Calculated properties

When the reaction Cu(P(CH3)3)(Cp)* → Cu(P(CH3)3)* + (Cp)* on Al-terminated θ-CuAl2(001) precovered with 6.0 C2H5 per nm² (supercell area of 1.83 nm²) is calculated with harmonic transition-state theory on r2SCAN+rVV10//rev-vdW-DF2 (remark: the same calculation in rev-vdW-DF2 missed its lab check on clean surfaces' barriers; the saddle has no imaginary mode on a rigid slab; the surface itself rearranges; the layer rearranges into a higher form than its reference, and a lower one may exist; the search may have missed a lower arrangement of the layer; getting through the layer probably has a higher barrier; may be too fast, as any rise to the separated fragments isn't counted), the log10 of the reaction probability per collision from the gas (300 °C, if the layer doesn't block it) is -17.5. When MoO2Br2* → MoOBr2* + O* on Mo(321) precovered with 7.2 CH3/nm² (supercell area of 1.11 nm²) is calculated with harmonic transition-state theory on rev-vdW-DF2 (remark: this method missed its lab check on clean surfaces' barriers; the barrier may be too high, as the path starts above the reactants' lowest state; the layer rearranges into a higher form than its reference, and a lower one may exist; the search may have missed a lower arrangement of the layer; may be too fast, as any rise to the separated fragments isn't counted), the log10 of the reaction probability per collision from the gas (300 °C, if the layer doesn't block it) is 0.0. We ran harmonic transition-state theory on optB88-vdW//rev-vdW-DF2 on the reaction Ru(C2H5)Cp(CO)2* → Ru(cyclo[CCHCHCHCH])(C2H5)(CO)2* + H* on Ru(0001) precovered with 5.0 C2H5 per nm² (supercell area of 1.59 nm²) (remark: the same calculation in rev-vdW-DF2 missed its lab check on clean surfaces' barriers; the layer rearranges into a higher form than its reference, and a lower one may exist; the search may have missed a lower arrangement of the layer; any barrier to entering the layer is left out; may be too fast, as any rise to the separated fragments isn't counted) and found that its log10 of the reaction probability per collision from the gas (300 °C, if the layer doesn't block it) is -1.2. When HCOOH* → HCOO* + H* on Rh(211) precovered with 5.6 Cl/nm² (supercell area of 1.07 nm²) is calculated with harmonic transition-state theory on rev-vdW-DF2 (remark: this method missed its lab check on clean surfaces' barriers; any barrier to entering the layer is left out), the log10 of the reaction probability per collision from the gas (300 °C, if the layer doesn't block it) is -2.4. When the elementary step Al(C2H5)3* ⟶ Al(C2H5)2* + C2H5* on RuAl(100) (Al termination) precovered with 7.4 CO/nm² (supercell area of 1.07 nm²) is calculated with harmonic transition-state theory on r2SCAN+rVV10//rev-vdW-DF2 (remark: the same calculation in rev-vdW-DF2 missed its lab check on clean surfaces' barriers; the barrier may be too high, as the path starts above the reactants' lowest state; the surface itself rearranges; the layer rearranges into a higher form than its reference, and a lower one may exist; any barrier to entering the layer is left out; an earlier saddle may be higher; may be too fast, as any rise to the separated fragments isn't counted), the log10 of the reaction probability per collision from the gas (300 °C, if the layer doesn't block it) is -0.5. We ran harmonic transition-state theory on r2SCAN+rVV10//rev-vdW-DF2 on the reaction Al(CH3)3* → Al(CH3)2* + CH3* on Al-terminated Al3Ti(110) precovered with 8.6 Br per nm² (1.4 nm² cell) (remark: the same calculation in rev-vdW-DF2 missed its lab check on clean surfaces' barriers; the layer has a lower arrangement that the search missed; the surface itself rearranges; counts from the reactant's rearranged layer; the top may be too high, as its layer is in a higher form than the reactant's; may include a further rebuilding of the surface; any barrier to entering the layer is left out) and found that its log10 of the reaction probability per collision from the gas (300 °C, if the layer doesn't block it) is -9.0. We ran harmonic transition-state theory on r2SCAN+rVV10//rev-vdW-DF2 on the reaction NiCp(NO)* → Ni(NO)* + (Cp)* on Ni/Si-terminated NiSi(111) precovered with 2.6 Si per nm² (1.16 nm² cell) (remark: the same calculation in rev-vdW-DF2 missed its lab check on clean surfaces' barriers; the path may rise further; only an estimate, as no saddle converged; may be too fast, as any rise to the separated fragments isn't counted) and found that its log10 of the reaction probability per collision from the gas (300 °C) is 0.0. When H loss from AlH(CH3)2* to give Al(CH3)2* and H* on the Al-terminated (110) facet of Al3Ta already carrying 5.7 I adatoms per nm² (supercell area of 1.4 nm²) is calculated with harmonic transition-state theory on optB88-vdW//rev-vdW-DF2 (remark: the same calculation in rev-vdW-DF2 missed its lab check on clean surfaces' barriers; any barrier to entering the layer is left out), the log10 of the reaction probability per collision from the gas (300 °C, if the layer doesn't block it) is 0.0.